Simulation summary

Formula & Symmetry & System & Functional & Result \\
\hline
CdZnTe2 & P-4m2 & neutral Zn vacancy, Zn-rich & r2SCAN+rVV10 & unrelaxed formation energy 2.83 eV; change of net moment 0.0 μB \\
tetragonal MoO(PO4) & P4/n, tetragonal & neutral Va(P), P-rich & r2SCAN+U+rVV10 & unrelaxed formation energy 13.48 eV; change of net moment -5 μB \\
Ba2Zn2Bi2O & P63/mmc & neutral Zn vacancy, Zn-rich & r2SCAN+rVV10 & unrelaxed formation energy 1.63 eV \\
ZrMnSi2 & Immm & neutral Si vacancy, site 4f at 0.26 0.5 0, Si-rich & r2SCAN & unrelaxed formation energy 2.30 eV; change of net moment 0.0 μB \\
Y2WO6 & P2/c & neutral O vacancy, site 4g at 0.35 0.02 0.07, O-rich & r2SCAN & unrelaxed formation energy 5.88 eV; change of net moment 0.0 μB \\
tetragonal ordered CdTe0.2S0.8 & I-4m2, tetragonal & neutral Va(S), site 4f at 0 0.5 0.64, S-rich & r2SCAN+rVV10 & unrelaxed formation energy 3.73 eV; change of net moment 0.0 μB \\
rhombohedral Ag3NSeO3 & R3c, rhombohedral & neutral Va(O), O-rich & r2SCAN & unrelaxed formation energy 1.62 eV; change of net moment 0.0 μB \\
ZnAl2S4 & Fd-3m & neutral Al vacancy, Al-rich & r2SCAN & unrelaxed formation energy 7.31 eV; change of net moment 1 μB \\
triclinic Bi3SbO7 & P-1, triclinic & neutral Va(Bi), site 2i at 0.26 0.5 0.88, Bi-rich & r2SCAN & unrelaxed formation energy 7.70 eV; change of net moment 1 μB \\
Cu3Au-type Mn3Ge & - & neutral Va(Mn), Mn-rich & r2SCAN & unrelaxed formation energy 1.16 eV; change of net moment 2.4 μB \\
hexagonal AlZr3N2 & P63/mmc, hexagonal & neutral Va(N), N-rich & r2SCAN & unrelaxed formation energy 4.21 eV; change of net moment 0.0 μB \\
cubic Li2CdPb & Fm-3m, cubic & neutral Va(Li), Li-rich & r2SCAN & unrelaxed formation energy 1.07 eV \\
tetragonal LaCuAl3 & I4mm, tetragonal & neutral Va(La), La-rich & r2SCAN & unrelaxed formation energy 4.77 eV; change of net moment 0.0 μB \\
tetragonal Mg2Ir5GaB2 & P4/mbm, tetragonal & neutral Va(Mg), Mg-rich & r2SCAN & unrelaxed formation energy 3.41 eV; change of net moment 0.0 μB \\
cubic Co2ZrAl & Fm-3m, cubic & neutral Va(Zr), Zr-rich & r2SCAN & unrelaxed formation energy 4.85 eV; change of net moment 0.0 μB \\
triclinic Ba2B10O17 & P-1, triclinic & neutral Va(B), site 2i at 0.25 0.11 0.7, B-rich & r2SCAN & unrelaxed formation energy 11.22 eV; change of net moment 1 μB \\